DFT results

r²SCAN predicts that Fe on Ga's site next to interstitial F in wurtzite GaN (P63mc) (net spin 3 μB at charge +1 and 4 μB at charge 0, in a metastable form at charge +1) (remark: the same atoms are lower as another defect; the pair isn't bound at some charges; one charge would lose its carrier to a band) has a mass-weighted displacement ΔQ between charge states +1 and 0 of 0.72 amu^½ Å and a peak atomic displacement for the +1/0 charge-state pair of 0.05 Å.
r²SCAN gives an O atom (bonded to 1 Ga and 3 Zn; 3.02 Å from the defect) at interstitial H (charge +1; as a hydroxyl; nearest metals Ga at 2.4 Å, Ga at 2.5 Å, Zn at 2.6 Å, Zn at 2.7 Å and Ga at 2.9 Å) in amorphous In-Ga-Zn-O (In:Ga:Zn = 1:3:6) (remark: not checked against measurements; a learned potential made the glass; without the cell's charged background, about 0.2 eV higher per unit of positive charge; with the core hole its sign may differ) an O 1s XPS binding energy shift (initial-state approximation) referenced to the mean of all O sites in the defect-free film of 0.03 eV and an O 1s binding energy shift in the initial-state approximation, relative to the same atom without the defect of 0.09 eV.
LAK on r2SCAN geometries gives an O atom (bonded to 2 In, 1 Ga and 1 Zn; 3.22 Å from the defect) at interstitial H (charge -1; as H on metal; nearest metals Zn at 1.8 Å, In at 1.8 Å, In at 2.7 Å, Zn at 3.3 Å and Zn at 3.3 Å) in amorphous In-Ga-Zn-O (In:Ga:Zn = 3:2:1) (remark: such values missed their lab check; a learned potential made the glass; usually not the lowest form at this charge; the sign means little, as η is near 1) a ¹⁷O QCC (C_Q) of -2.17 MHz.
r2SCAN+rVV10//rev-vdW-DF2 predicts that C2H5 adsorbed on a Ru(0001) slab already carrying 3.1 Me-amd per nm² (1.59 nm² cell, Me-amd: N,N'-dimethylacetamidinate) (remark: the same calculation in rev-vdW-DF2 missed its lab check on clean surfaces) has an E_f (vs. CH4(g), H2(g)) of 1.46 eV.
r2SCAN+rVV10//rev-vdW-DF2 predicts that the reaction MoCp2Cl2* → MoCpCl2* + (Cp)* on Mo(110) precovered with 14.3 Zn per nm² (1.75 nm² cell) (remark: the same calculation in rev-vdW-DF2 missed its lab check on clean surfaces' barriers; the path may rise further; only an estimate, as no saddle converged) has an activation barrier relative to the adsorbed reactant of 1.50 eV and a transition-state energy relative to the gas-phase reactant of -0.01 eV.
DD-r2SCAN predicts that the complex formed by a F dopant on an O site and a B dopant on a Be site in α-beryllia (ground-state structure at each charge state q) (remark: not checked against measurements) has an acceptor level (0/−1) above Ev of 8.93 eV, a shift per unit pressure of the (0/-1) defect level measured from the valence band edge, ET − EV of 34 meV/GPa and a pressure coefficient of the (0/-1) transition level relative to the conduction band, as depth below the CBM of 17 meV/GPa.
r2SCAN+rVV10 gives the band of the C-C stretch of CH bonded to two C and Hf (mixed with the rock of CH3 bonded to N; the lower in wavenumber of 2 such; one mode per cell) at the reacting site before the step O-Hf(C5H5)(NMe2)2* → O-HfH(C5H5)(NMe2)* + MeN=CH2 (earlier: HfCp(NMe2)3 binds at O-H and loses NMe2 as HNMe2) on α-cristobalite SiO2(101) with a single-silanol density of 4.9 nm⁻² (simulation cell of 1.6 nm²) (remark: not checked against measurements) a surface-normal component of the infrared intensity per cell of 2.0 km/mol.
BEEF-vdW on rescaled rev-vdW-DF2 geometries gives H diffusion into the Si-terminated C49-TiSi2(021) surface (axes a < c < b, the most weakly bound atom of an adsorbed layer of 9.8 H atoms/nm² (8 per cell), with the others left on the surface, from its most stable site on the surface to that up to 2.37 Å deep) (remark: not checked against measurements; the real surface would probably be partly covered by its own adatoms) an effective barrier for the overall process, ZPE not included of 1.18 eV.